According to r²SCAN+rVV10 with HSE06 band edges, Fm-3m KCl(100) on Fm-3m ScN(100) has a valence band step from ScN to KCl of -4.00 eV and a conduction band step from ScN to KCl of 1.67 eV.
According to r²SCAN+rVV10 with HSE06 band edges, C2/m Ta2Te3(20-1) on Fm-3m RbCl(100) (remark: this method failed a lab check: a barrier's change between two metals on one substrate) has an n-type Schottky barrier of 3.95 eV and a p-type Schottky barrier of 2.35 eV.
At the r²SCAN+rVV10 level, the antifluorite Na2O (110)/cubic Cu3NbSe4 (110) interface shows a work of interfacial separation of 1.00 J/m², a shortest film–substrate distance of 1.82 Å and an interfacial dipole energy of -2.15 eV.
At the r²SCAN+rVV10 with HSE06 band edges level, Fm-3m Ar(110) on R-3 MgPdF6(01-12), fit 2 shows a valence band step from MgPdF6 to Ar of -0.184 eV and a conduction band step from MgPdF6 to Ar of 5.99 eV.
According to r²SCAN+rVV10, the hexagonal ZnS (10-10) [4H polytype]/rhombohedral RbHoSe2 (0001) interface has a work of interfacial separation of 0.186 J/m², a shortest film–substrate distance of 3.48 Å and an interfacial dipole energy of 1.69 eV.
According to r²SCAN+rVV10, the InSe (0001) (P-6m2)/monoclinic LaVO4 (010) interface has a work of interfacial separation of 0.277 J/m², a shortest film–substrate distance of 2.94 Å and an interfacial dipole energy of -0.0720 eV.
According to r²SCAN+rVV10, the cubic KCl (100)/orthorhombic Si2CN4 (100) interface has a work of interfacial separation of 0.554 J/m², a shortest film–substrate distance of 2.21 Å and an interfacial dipole energy of -1.93 eV.
According to r²SCAN+rVV10, the fluorite CaF2 (111)/orthorhombic Cd2GeAs4 (100) interface has a work of interfacial separation of 0.281 J/m², a shortest film–substrate distance of 2.91 Å and an interfacial dipole energy of -0.156 eV.
According to r²SCAN+rVV10, the hexagonal Mg (0001)/D03 Fe3Al (111) interface has a work of interfacial separation of 2.34 J/m², a shortest film–substrate distance of 2.58 Å and a work function difference (Mg minus Fe3Al) of 0.0573 eV.
At the r²SCAN+rVV10 level, the marcasite-type NiSb2 (110)/chalcopyrite CuAlTe2 (110) interface shows a shortest film–substrate distance of 2.40 Å and an interfacial dipole energy of 0.131 eV.
According to r2SCAN, TaHf3N in Pm-3m has a volume of 18 Å^3/atom.
According to HSE06 + SOC, the Ga0.3125In0.6875As/Al0.3125In0.6875As heterojunction on In0.75Al0.25As(001) has a conduction band step from Ga0.3125In0.6875As to Al0.3125In0.6875As of 0.380 eV, a valence band step from Al0.3125In0.6875As to Ga0.3125In0.6875As of 0.153 eV, a calculated energy gap of Ga0.3125In0.6875As of 0.405 eV and a calculated energy gap of Al0.3125In0.6875As of 0.938 eV.
At the r²SCAN+rVV10 with HSE06 band edges level, cubic ZrRu (110)/orthorhombic AlGaN2 (010) [wurtzite (10-10)], coincidence cell 3 (remark: this method failed a lab check: a barrier's change between two metals on one substrate) shows an n-type Schottky barrier of 1.84 eV and a p-type Schottky barrier of 2.55 eV.
According to r²SCAN+rVV10, the hexagonal WSe2 (0001)/trigonal AgScSe2 (10-10) interface has a work of interfacial separation of 0.253 J/m², a shortest film–substrate distance of 3.40 Å and an interfacial dipole energy of -0.0453 eV.
At the r²SCAN+rVV10 with HSE06 band edges level, cubic CsF (100) deposited on hexagonal perovskite Ba5Nb4O15 (0001) shows a valence band step from Ba5Nb4O15 to CsF of -1.53 eV and a conduction band step from Ba5Nb4O15 to CsF of 1.71 eV.
At the r²SCAN+rVV10 with HSE06 band edges level, a Cd (0001) contact to 1L-MoSSe (S side down) (remark: this method failed a lab check: a barrier's change between two contacts, against spectra) shows an n-type Schottky barrier of 0.197 eV and a p-type Schottky barrier of 1.75 eV.
At the r²SCAN+rVV10 level, the rutile IrO2 (100)/perovskite YScO3 (100) interface (remark: this method failed a lab check: work of separation) shows a work of interfacial separation of 3.01 J/m².
At the r2SCAN level, the NiGe/InAlP2 (001) interface shows an interface energy per unit area of 0.992 J/m².
According to r²SCAN+rVV10, R-3 ScCl3(0001) on Fm-3m BaS(100) has a work of interfacial separation of 0.252 J/m², a shortest film–substrate distance of 3.60 Å and an interfacial dipole energy of 0.203 eV.
According to r²SCAN+rVV10 with HSE06 band edges, hexagonal MoS2 (0001) deposited on aragonite-type NdBO3 (011) (remark: 4f levels left out) has a valence band step from NdBO3 to MoS2 of 0.242 eV and a conduction band step from NdBO3 to MoS2 of -4.73 eV.
According to dielectric-dependent PBE0, a GaN channel with an amorphous Ga0.8Zr0.2O1.6 dielectric (remark: a learned potential made the glass) has a calculated insulator bandgap E_g of 5.12 eV.
According to r²SCAN+rVV10, the rock-salt LiI (100)/orthorhombic MgB4 (001) interface, coincidence cell 2 has a shortest film–substrate distance of 2.42 Å and an interfacial dipole energy of -0.258 eV.
According to HSE06 + SOC, Si0.6875Ge0.3125/Si0.96875Ge0.03125 on Si(001) has a conduction band step from Si0.6875Ge0.3125 to Si0.96875Ge0.03125 of -0.0921 eV, a valence band step from Si0.96875Ge0.03125 to Si0.6875Ge0.3125 of 0.294 eV, a calculated energy gap of Si0.6875Ge0.3125 of 0.896 eV and a calculated energy gap of Si0.96875Ge0.03125 of 1.10 eV.
At the r²SCAN+rVV10 level, the TiO2 (101) (I4_1/amd)/SiO2 (110) (I-42d) interface shows a shortest film–substrate distance of 1.65 Å.
According to r2SCAN, a Ti3P(1 3 0) slab in I-4 has a γ_surf of 2.2 J/m².
According to r²SCAN+rVV10 with HSE06 band edges, cubic TiN (100)/tetragonal AlInAs2 (001) [zincblende (100)] (remark: this method failed a lab check: a barrier's change between two metals on one substrate) has an n-type Schottky barrier of 0.668 eV and a p-type Schottky barrier of 0.730 eV.
According to r²SCAN+rVV10, the orthorhombic Co2Si (100)/rhombohedral B (01-12) interface has a shortest film–substrate distance of 1.93 Å and an interfacial dipole energy of -0.693 eV.
According to r²SCAN+rVV10 with HSE06 band edges, cubic ScF3 (110) deposited on rhombohedral BaSnF6 (01-12) has a valence band step from BaSnF6 to ScF3 of -0.284 eV and a conduction band step from BaSnF6 to ScF3 of 0.757 eV.
According to r2SCAN, the interface between Ca and amorphous Al2O3 (remark: a learned potential made the glass; this method failed a lab check: effective work function on HfO₂) has an eWF of 3.26 eV.
According to r²SCAN+rVV10, Fm-3m TaN(100) on P31c Si3N4(10-10) (remark: this method failed a lab check: work of separation) has a work of interfacial separation of 2.75 J/m².
At the r²SCAN+rVV10 level, the tetragonal La2O2Te (103)/cubic InP (110) interface shows a work of interfacial separation of 0.644 J/m², a shortest film–substrate distance of 2.22 Å and an interfacial dipole energy of -1.00 eV.
At the r²SCAN+rVV10 level, P21212 Pd7Se4(100) on P63mc AlN(11-20) (remark: this method failed a lab check: work of separation) shows a work of interfacial separation of 1.84 J/m².